At the PBEsol level, TaNbMn2 (P4/mmm) shows an elastic constant C13 of 133.7 GPa, an elastic constant C33 of 480.1 GPa, an elastic constant C44 of 77.55 GPa, a Poisson's ratio (Hill average) of 0.312, a longitudinal speed of sound in a polycrystal of 5.846 km/s and a transverse speed of sound in a polycrystal of 3.058 km/s.

At the PBEsol level, Mg4KP3 (R-3m) shows an elastic constant C13 of 16.62 GPa, an elastic constant C33 of 61.75 GPa, an elastic constant C44 of 26.85 GPa, a Poisson's ratio (Hill average) of 0.222, a longitudinal speed of sound in a polycrystal of 6.231 km/s and a transverse speed of sound in a polycrystal of 3.724 km/s.

According to HSE06, Cr2Tl (I4/mmm) has an elastic constant C13 of 121.3 GPa, an elastic constant C33 of 220.6 GPa, an elastic constant C44 of 99.13 GPa, a Poisson's ratio (Hill average) of 0.264, a longitudinal speed of sound in a polycrystal of 5.075 km/s and a transverse speed of sound in a polycrystal of 2.873 km/s.

According to PBEsol, Li2KAs (R-3m) has an elastic constant C13 of 0.69 GPa, an elastic constant C33 of 30.60 GPa, an elastic constant C44 of 6.48 GPa and a Poisson's ratio (Hill average) of 0.198.

At the optB88-vdW level, Pb2CaBr6 (R-3m) shows an elastic constant C13 of 13.80 GPa, an elastic constant C33 of 21.43 GPa, an elastic constant C44 of 9.24 GPa and a Poisson's ratio (Hill average) of 0.303.

At the PBEsol level, GaInB2N4 (I-42m) shows an elastic constant C13 of 167.5 GPa, an elastic constant C33 of 446.6 GPa, an elastic constant C44 of 157.5 GPa, a Poisson's ratio (Hill average) of 0.255, a Vickers hardness (empirical estimate) of 21.12 GPa and a longitudinal speed of sound in a polycrystal of 8.452 km/s.

At the HSE06+D3(BJ) level, Sn2HfS3Se3 (P3m1) shows an elastic constant C13 of 14.61 GPa, an elastic constant C33 of 44.97 GPa, an elastic constant C44 of 14.31 GPa and a Poisson's ratio (Hill average) of 0.231.

According to rev-vdW-DF2, B3N2Sb (R32) has an elastic constant C13 of 4.97 GPa, an elastic constant C33 of 28.02 GPa, an elastic constant C44 of 0.48 GPa and a Poisson's ratio (Hill average) of 0.268.